DFT results

We ran PBEsol on Co2CuAg4Al (P4mm) and found that its computed E_gap is 0.00 eV.

When Ga_Co in CoCa2C2N2 (Ibam) (1 out of 4) is calculated with MACE-MPA-0 (machine-learned potential), the ΔE_sub is 2.44 eV.

When Ge_As in Ba2As (Pnma) (1 out of 8) is calculated with PBEsol, the density of electronic states g(E) within roughly 0.4 eV on either side of the Fermi level is 0.837 states/eV per atom.

When a (001) film of Ni4Al (about 7 Å thick) is calculated with PBEsol+DMFT, the computed E_gap is 0.00 eV.

When Tl substituting for Cd (site 5 of 5) in Cd5ZnSe5Te (Pmm2) (1 in 10) is calculated with PBEsol (remark: doubtful), the ΔE_sub is 1.12 eV.

When P_N in Ge2N2O (Cmc2_1) (4.17% P substitution) is calculated with HSE06, the computed largest eigenvalue gap in the neighborhood of the Fermi level is 4.070 eV and the computed occupied-unoccupied gap is 4.070 eV.

We ran r2SCAN+SOC on Ni_Cu in Al3CuCo2 (P4/mmm) (1 out of 4) and found that its density of electronic states g(E) within roughly 0.4 eV on either side of the Fermi level is 0.392 states/eV per atom.

We ran r2SCAN+SOC on Zr_Ti in Nb2Ti (I4/mmm) (1 out of 9) (remark: doubtful: it includes the strain energy of another functional's geometry) and found that its ΔE_sub is 0.11 eV.

When Te substituting for Ir in Sr4IrO6 (R-3c) (1 in 4) is calculated with HSE06, the computed largest eigenvalue gap in the neighborhood of the Fermi level is 1.871 eV, the computed occupied-unoccupied gap is 0.727 eV, the net spin magnetization integrated over the cell is 1 Bohr magnetons and the maximum spin magnetic moment on a single atom is 0.682 Bohr magnetons.

When Sr4RbCs3Sb4 (I4mm) is calculated with PET-OMAD-S (machine-learned potential), the average volume per atom is 45.7 Å³ per atom.

When V_Ag[0] in GaAg2SrGe (I4mm) (25-atom cell, chemical potentials of the pure elements) is calculated with PBEsol, the formation energy is 1.00 eV.

We ran r²SCAN on a (1 1 0)-oriented Zn4AgSr5 surface (P4/mmm) (8.1 Å slab) and found that its average nearest-neighbor distance is 3.273 Å, its slab thickness d between the centres of the outermost atoms is 5.510 Å and its shortest interatomic distance d_min is 3.172 Å.

When Al substituting for Ga (5-fold site) in SrIn4Ga3 (P4/mmm) (1 in 12) is calculated with PBEsol, the density of electronic states g(E) within roughly 0.4 eV on either side of the Fermi level is 0.343 states/eV per atom.

We ran HSE06 on a neutral Li vacancy in LiRhGa2 (Fm-3m) (64-atom cell) and found that its density of electronic states g(E) within roughly 0.4 eV on either side of the Fermi level is 0.296 states/eV per atom.

We ran HSE06 on a neutral W vacancy (next to 6 Se) in WSeS (P-6m2) (24-atom cell) (remark: doubtful: a hybrid seldom loses a moment, so this one has probably kept a false state from its start) and found that its computed occupied-unoccupied gap is 0.041 eV, its net spin magnetization integrated over the cell is 0.000 Bohr magnetons and its maximum spin magnetic moment on a single atom is 0.000 Bohr magnetons.

When Ta6TiZr3Si8 (P1) is calculated with PBEsol, the average volume per atom is 16.0 Å³ per atom.